DFT results

m-zirconium dioxide, Ca–Mg complex (Ca_Zr–Mg_Zr)
functional: HSE06 hybrid DFT
remark: the host may rearrange around Ca_Zr–Mg_Zr(-1)
magnetic moment (q = -1): 1 Bohr magnetons

orthorhombic hafnia (space group Pca21), Sc–Ti complex (Sc_Hf–Ti_Hf)
functional: HSE06 hybrid DFT
remark: the host may rearrange around Sc_Hf–Ti_Hf(+1)
magnetic moment (q = +1): 2 Bohr magnetons

4H-SiC (space group P63mc), B on Si's site next to P on Si's site
functional: HSE06 hybrid DFT
magnetic moment (q = 0): 0 Bohr magnetons

wurtzite gallium nitride (space group P63mc), As–As complex (As_N–As_N)
functional: HSE06 hybrid DFT
magnetic moment (q = +2): 0 Bohr magnetons
magnetic moment (q = +1): 1 Bohr magnetons
magnetic moment (q = 0): 0 Bohr magnetons

monoclinic HZO (space group Pc), Mg–Ti complex (Mg_Hf–Ti_Hf), an ordered alloy
functional: HSE06 hybrid DFT
remark: the host may rearrange around Mg_Hf–Ti_Hf(+1)
magnetic moment (q = +1): 1 Bohr magnetons

alpha-aluminum oxide (space group R-3c), Ga–N complex (Ga_Al–N_O)
functional: HSE06 hybrid DFT
remark: Ga_Al–N_O(+4) may not be converged
magnetic moment (q = +4): 1 Bohr magnetons